Computed values

## trigonal SnNCl (P3m1), uniaxial [1-100] strain of -2%
PBE+D3(BJ) results
average transverse strain: 0.924 %

## orthorhombic Sn2PbSrO6 (Pmm2)
GGA-PBEsol results
electron effective mass m*: 0.25 mₑ